{"compound": "La3MgO", "space_group": "No. 221", "system": "(111)-oriented surface", "method": "r2SCAN+rVV10", "work function Φ [eV]": 3.27}
{"compound": "Pd4AuB", "space_group": "C2/c", "system": "(20-1) surface", "method": "r2SCAN", "work function Φ [eV]": 5.17}
{"compound": "Tc4Al11", "space_group": "No. 2", "system": "(110)-oriented surface", "method": "r2SCAN", "work function Φ [eV]": 4.07}
{"compound": "TiNbAlC", "space_group": "No. 186", "system": "(10-10)-oriented surface", "method": "r2SCAN", "work function Φ [eV]": 4.13}
{"compound": "Lu2Mo2C3", "space_group": "No. 12", "system": "(10-1)-oriented surface", "method": "r2SCAN", "work function Φ [eV]": 4.17}
{"compound": "Sr2RhHfO6", "space_group": "No. 14", "system": "(112)-oriented surface", "method": "r2SCAN", "work function Φ [eV]": 5.18}
{"compound": "PaSc2Fe", "space_group": "Pnma", "system": "(021) surface", "method": "r2SCAN", "work function Φ [eV]": 3.50}
{"compound": "Pd3Te4", "space_group": "No. 12", "system": "(20-1)-oriented surface", "method": "r2SCAN+rVV10", "work function Φ [eV]": 4.89}
{"compound": "Ba3Ag3Au2", "space_group": "No. 63", "system": "(010)-oriented surface", "method": "r2SCAN", "work function Φ [eV]": 2.52}
{"compound": "Hf4CuSi4", "space_group": "No. 12", "system": "(20-1)-oriented surface", "method": "r2SCAN", "work function Φ [eV]": 4.34}
{"compound": "Ca2Au6Si3", "space_group": "R-3c", "system": "(10-14) surface", "method": "r2SCAN", "work function Φ [eV]": 3.68}
{"compound": "ScNiGe", "space_group": "Pnma", "system": "(210) surface, no spin", "method": "r2SCAN", "work function Φ [eV]": 4.19}